Q: What does r2SCAN give for ZrNi₂Sr₂S₅ (space group No. 12)?
A: The rms displacement at 298 K (Zr, a) is 0.094 Å, the rms displacement at 298 K (Zr, b) is 0.088 Å, the rms displacement at 298 K (Zr, c) is 0.092 Å, the rms displacement at 298 K (S, a) is 0.093 Å, the rms displacement at 298 K (S, b) is 0.089 Å and the rms displacement at 298 K (S, c) is 0.091 Å.

Task: estimate the r²SCAN+rVV10 result for TlGaI4 (space group P21/c).
Answer: rms displacement at 298 K (Tl, a) 0.206 Å, rms displacement at 298 K (Tl, b) 0.244 Å, rms displacement at 298 K (Tl, c) 0.259 Å, rms displacement at 298 K (Ga, a) 0.191 Å, rms displacement at 298 K (Ga, b) 0.178 Å and rms displacement at 298 K (Ga, c) 0.167 Å

Task: estimate the r2SCAN result for CoAgS₂ (space group No. 166).
Answer: rms displacement at 298 K (Ag, c) 0.079 Å, rms displacement at 298 K (Ag, perpendicular to c) 0.184 Å, rms displacement at 298 K (Co, c) 0.074 Å, rms displacement at 298 K (Co, perpendicular to c) 0.067 Å, rms displacement at 298 K (S, c) 0.077 Å and rms displacement at 298 K (S, perpendicular to c) 0.077 Å

Q: What does r²SCAN+rVV10 give for LiNaTe (space group No. 62)?
A: The rms displacement at 298 K (Te, a) is 0.114 Å, the rms displacement at 298 K (Te, b) is 0.112 Å and the rms displacement at 298 K (Te, c) is 0.119 Å.